Computed values

1. Ge5Si9C2 [Pm, monoclinic], neutral carbon-site vacancy (V_C) (next to 4 Si), cell size N_atoms = 32: HSE06 theoretical E_LUMO − E_HOMO 0.000 eV
2. Pd5Te [Cmmm, orthorhombic], (0 1 0) surface, 11.5 Å thick film: LDA (remark: doubtful: it includes the strain energy of another functional's geometry) γ_surf 2.07 J/m2